formula, space group, system, functional, remark, result
gas-phase EI fragmentation ZnH(SiH₃) + e⁻ → [Zn(SiH₃)]⁺ + H + 2e⁻, -, -, ωB97M-V//ωB97X-D3(BJ), not checked against measurements, thermochemical threshold energy at 0 K 10.05 eV
a 3-atom Mo cluster on monolayer MoTe2, -, "lowest form found, unreacted with the surface", r2SCAN+rVV10, this method missed its lab check; an atom lies within the surface; includes the cost of raising sunken adatoms to the surface; the flat form isn't level, binding energy per atom against isolated adatoms (positive if bound) -0.85 eV
amorphous SiOCN with 11% H (modelled as Si40O40N18C10H14), -, "reaction Si-N + NH3 → Si-NH2 + H-N of one molecule with one Si-N bond, at one 1.75 Å bond picked for a low transition state and for a low product, with the attacked Si bonded to 2 O and 2 N, and the leaving N to 3 Si at angles of 125° and 126° to the bond, at the transition state", r2SCAN+rVV10, the glass is a bond-switching model, Bader charge of the attacked Si 3.18 e; Bader charge of the leaving N -2.15 e; Bader charge of the molecule's N -1.54 e; Bader charge of the transferred H 0.51 e
aqueous half-reaction [WO(OH)(H2O)4]²⁺ + H⁺ + e⁻ ⇌ [W(OH)2(H2O)4]²⁺, -, -, r2SCAN-D4/SMD//B3LYP-D4 with 12 explicit outer waters, the method's mean absolute error on like measurements is 0.30 V, standard reduction potential vs SHE -0.84 V
a-HfO₂ slab with 6.7 surface OH per nm², -, "reaction MoO2Cl2 → MoO2Cl* + Cl* at a full inhibitor layer of (dimethylamino)trimethylsilane (bound by SiMe3(NMe2) + H* → SiC3H9* + C2H7N; 2.5 per nm²), supercell area of 1.19 nm²", r2SCAN+rVV10, one patch of a glass that a learned potential made, reacting Mo-O distance at the transition state 3.10 Å; reacting Cl-Hf distance at the transition state 3.40 Å; reacting Mo-Cl distance at the transition state 2.27 Å; reacting O-Hf distance at the transition state 2.09 Å
SiFCH₃ on Si-terminated h-MoSi₂(101̄1), -, -, optB88-vdW//rev-vdW-DF2, the same calculation in rev-vdW-DF2 missed its lab check, "formation energy (against CH4(g), SiH4(g), HF(g) and H2(g)) -1.86 eV"
gas-phase dissociative electron attachment e⁻ + PMe2(OtBu) → PMe2⁻ + OtBu, -, -, PBE0-D3(BJ)//ωB97X-D3(BJ), not checked against measurements, thermochemical threshold energy at 0 K 2.99 eV
gas-phase dissociation InH2(OiPr) → InH(OiPr) + H, -, -, B2GP-PLYP-D3(BJ)//ωB97X-D3(BJ), not checked against measurements, bond dissociation energy at 0 K 2.83 eV
the reaction MoF6* → MoF5* + F* on Mo(110) precovered with 5.3 NH per nm², -, 1.12 nm² cell, harmonic transition-state theory on optB88-vdW//rev-vdW-DF2, "the same calculation in rev-vdW-DF2 missed its lab check on clean surfaces' barriers; the layer rearranges into a higher form than its reference, and a lower one may exist; any barrier to entering the layer is left out; DFT didn't follow the whole path; the saddle is mainly another motion than the bond's breaking; may be too fast, as any rise to the separated fragments isn't counted", "log10 of the reaction probability per collision from the gas (300 °C, if the layer doesn't block it) 0.0"
solid Ga(iPr-amd)3, -, "molecular crystal, space group R3, 1 formula unit per primitive cell, hypothetical packing copied from the In analogue, an ordered model of a disordered crystal", PBE0-D4//rev-vdW-DF2, "the same calculation in rev-vdW-DF2 missed its lab check on differences between like compounds; melting and decomposition are ignored; this method overstates metal-organics' vapor pressures, on average over tenfold", log10 of the vapor pressure in Pa (25 °C) -0.8; log10 of the vapor pressure in Pa (125 °C) 4.1; log10 of the vapor pressure in Pa (175 °C) 5.7; log10 of the vapor pressure in Pa (225 °C) 7.0; sublimation temperature at a vapor pressure of 1 Torr 350 K
Ag, Fm-3m, Sc on Ag's site at the top of the slip by 1/6[11-2] on (111), PBEsol on r2SCAN geometries, not checked against measurements, "segregation energy (on the site nearest the fault plane, negative if bound) -0.009 eV"
"dried amorphous SiO2, with strained, exposed Si and 1.4 free OH per nm²", -, "reaction Mo(CO)6 → MoC6O6* (in which the surface's Si-O bond parts), 1.45 nm² cell", optB88-vdW//r2SCAN+rVV10, r2SCAN+rVV10 missed its lab check on barriers; one patch of a glass that a learned potential made; the slab has a lower form, activation barrier (from the adsorbed state) 1.53 eV; transition-state energy (relative to the separated reactants) 0.70 eV
"Cr/1T-TiS₂ monolayer with one upper-face S monovacancy (one Cr atom, no substrate)", -, -, r2SCAN+rVV10, not checked against measurements; assumes that the spin changes freely, barrier to pass through the sheet from where it lands (from above) 1.46 eV; barrier to pass through the sheet from where it lands (from below) 1.92 eV
a-In–Ga–Zn–O with cation ratio In:Ga:Zn = 2:3:1, -, "In atom (bonded to 5 O and 1 H; to 5 O without the defect; 1.99 Å from the defect) at interstitial H (charge -1; as H on metal; nearest metals Ga at 1.8 Å, In at 2.0 Å, Ga at 2.8 Å, Ga at 3.0 Å and Ga at 3.2 Å)", DFT (r2SCAN), "such values missed their lab check, which had only other elements; a learned potential made the glass; usually not the lowest form at this charge", quadrupole coupling C_Q of ¹¹⁵In 236 MHz; field-gradient asymmetry η 0.46
Au(111) at a terrace loading of 0.9 Cl/nm², -, "etch step *AuCl + *Cl → AuCl2(g) (the Au is an adatom, and takes Cl from the terrace), cell area 1.16 nm²", transition-state theory on RPBE//r2SCAN+rVV10, not checked against measurements; the products lie above the transition state; the saddle may be that of another motion, log10 of the rate constant of crossing the barrier in s⁻¹ (25 °C) 11.5; log10 of the rate constant of crossing the barrier in s⁻¹ (250 °C) 11.9; log10 of the rate constant of crossing the barrier in s⁻¹ (600 °C) 12.1
rutile TiO₂, -, "(001) film strained to take up 25% of its lattice mismatch with RhO₂, single-domain P42/mnm phase, ideal rutile frame with a ≤ b, at 0 K and constant strain", DFT (LDA), the same calculation in r2SCAN+rVV10 missed its lab check; undoped rutile TiO2 comes out much too soft, permittivity between fields of ±1 MV/cm (normal to the film) 240; polarization induced by 1 MV/cm (normal to the film) 21.18 μC/cm²; energy density stored at 1 MV/cm (normal to the film) 9.81 J/cm³
bare W(110) versus amorphous SiO2 with 4.1 OH per nm², -, "initial uptake of HfCl4 after the inhibitor butyl(dimethylamino)dimethylsilane (100 Pa; a layer with a one-molecule gap in each cell wherever it stays), precursor at 10 Pa", transition-state theory on r2SCAN+rVV10 (no better than guessing on published processes), "this method missed its lab check on sticking probabilities; first steps on ideal surfaces, not a film's selectivity; one patch of a glass that a learned potential made; the slab has a lower form; this approach missed its lab check on selectivity; uptake on SiO2 may be too high; uptake on W(110) is rough", log10 of the uptake rate on W(110) over that on SiO2 (150 °C) 0.3; log10 of the uptake rate on W(110) over that on SiO2 (250 °C) 0.5; log10 of the uptake rate on W(110) over that on SiO2 (350 °C) 0.5
"180° domain wall parallel to (112̄0) in ZnS (wurtzite, P6_3mc)", -, "armchair inversion domain boundary, +4% biaxial strain perpendicular to the c axis", LDA on r2SCAN+rVV10 geometries, not checked against measurements, wall energy 146.1 mJ/m²; barrier for the whole wall to move one step 116.1 mJ/m²
the reaction CH3CH2CH2* → CH3CHCH2* + H* on Al-terminated γ-TiAl(110), -, -, RPBE//rev-vdW-DF2, not checked against measurements, reaction energy (each species adsorbed separately) 0.22 eV
electron-induced dipolar dissociation of gaseous SnF₂I into I⁻ and SnF₂⁺, -, -, CCSD(T)//ωB97X-D3(BJ), not checked against measurements, thermochemical threshold energy at 0 K 8.66 eV
aqueous cleavage of the Si-O bond of Si(CH3)2-O in the ring Si(CH3)2O(SiH2O)2 (a cluster model of a low-k organosilicate) by water (helped by H3PO4), -, "3 extra explicit H2O, [etchant] = 1 M, direct route, no adduct", ωB97M-V/SMD//B3LYP-D4, this method missed its lab check; the change with temperature is unreliable, "Gibbs energy barrier at 80 °C (largest rise from the reactants or any minimum reached first) 104.3 kJ/mol; log10 of the Eyring rate per bond in s⁻¹ (80 °C, 1 mol/L of etchant) -2.6; Gibbs energy barrier at 160 °C (largest rise from the reactants or any minimum reached first) 120.4 kJ/mol; log10 of the Eyring rate per bond in s⁻¹ (160 °C, 1 mol/L of etchant) -1.6"
gaseous SiCl3Br, -, name: bromotrichlorosilane, r2SCAN-D4//ωB97X-D3(BJ), this method's mean absolute error is over its lab check's limit, vertical ionization energy 10.71 eV
diamond cubic silicon, -, "substitutional antimony impurity, q = +1, no scattering by free electrons or holes", HSE06 (partly with r2SCAN force constants) + T-matrix and Boltzmann transport, the same calculation in r2SCAN missed its lab check on dopants that give free carriers, threshold defect concentration (lowering the lattice thermal conductivity at 300 K by 10%) 3.2e+18 cm⁻³; threshold defect concentration (lowering the lattice thermal conductivity at 300 K by 50%) 7.6e+19 cm⁻³
gaseous GaH3(C2H4), -, name: (ethylene)trihydridogallium, ωB97M-V//ωB97X-D3(BJ), not checked against measurements, vertical ionization energy 10.47 eV; adiabatic ionization energy (the cation is rearranged) 7.96 eV; adiabatic electron affinity 0.48 eV; anion vertical detachment energy 1.90 eV
pristine Ru(0001), -, "MoCl5 adsorbed on a full inhibitor layer of aniline (bound by aniline → C6H6N* + ½ H2; 1.9 per nm²), supercell area of 1.57 nm²", r2SCAN+rVV10, "not checked against measurements; the inhibitors move aside, over an unknown barrier", molecular adsorption energy (negative if bound) -4.34 eV
Ta (tantalum), "Im3̄m, #229", "hydrogen diffusing interstitially, quantum tunnelling not included", PBEsol + harmonic transition-state theory on rescaled r2SCAN geometries and vibrations, the same calculation in r2SCAN missed its lab check on activation energies, log10 of the diffusivity in m²/s (100 °C) -9.0; log10 of the diffusivity in m²/s (400 °C) -8.0; log10 of the diffusivity in m²/s (800 °C) -7.5; activation energy of diffusion (Arrhenius slope at 400 °C) 0.18 eV; log10 of the diffusion prefactor D0 in m²/s (400 °C) -6.7
gas-phase negative ion formation via e⁻ + ZrF₃Cl → ZrF₂Cl + F⁻, -, -, B2GP-PLYP-D3(BJ)//ωB97X-D3(BJ), not checked against measurements, thermochemical threshold energy at 0 K 3.28 eV
non-crystalline In-Ga oxide of metal composition In:Ga = 3:1, -, "O atom (bonded to 2 In and 1 Ga; 3.24 Å from the defect) at an O vacancy (charge +2; the missing O was bonded to 3 In; nearest metals In at 2.3 Å, In at 2.5 Å, In at 2.6 Å, In at 2.6 Å and Ga at 3.5 Å)", LAK on r2SCAN geometries, such values missed their lab check; a learned potential made the glass, quadrupole coupling C_Q of ¹⁷O 5.12 MHz
amorphous In-Ga-Zn oxide (In:Ga:Zn = 4:2:3), -, "In atom (bonded to 5 O; 3.78 Å from the defect) at an O vacancy (charge +2; the missing O was bonded to 1 Ga and 2 Zn; nearest metals Zn at 2.0 Å, Ga at 2.1 Å, Zn at 2.3 Å, In at 3.5 Å and Ga at 3.6 Å)", LAK on r2SCAN geometries, "such values missed their lab check, which had only other elements; a learned potential made the glass; the sign means little, as η is near 1", quadrupole coupling C_Q of ¹¹⁵In -245 MHz
gas-phase dipolar dissociation e⁻ + TaO → Ta⁺ + O⁻ + e⁻, -, -, B2GP-PLYP-D3(BJ)//ωB97X-D3(BJ), not checked against measurements; an atom's spin-orbit lowering may be too small, thermochemical threshold energy at 0 K 14.30 eV
wurtzite GaN with Sc on 20.8% of the cation sites, -, "stress-free, one quasi-random Ga38Sc10N48 cell, uniform polarization reversal through the layered hexagonal structure", DFT (LDA), -, spontaneous polarization (half the charge switched along c) 126.2 μC/cm²
pristine W(110), -, "bis(ethylbenzene)molybdenum adsorbed on a full inhibitor layer of aniline (bound by aniline → C6H6N* + ½ H2; 2.0 per nm²), less one molecule per cell,, supercell area of 1.48 nm²", transition-state theory on optB88-vdW//r2SCAN+rVV10, not checked against measurements; a structure isn't fully relaxed; with estimated vibrations, Arrhenius activation energy of molecular desorption (250 °C) 3.30 eV; log10 of the rate constant of molecular desorption in s⁻¹ (150 °C) -19.5; log10 of the rate constant of molecular desorption in s⁻¹ (250 °C) -11.9; log10 of the rate constant of molecular desorption in s⁻¹ (350 °C) -6.8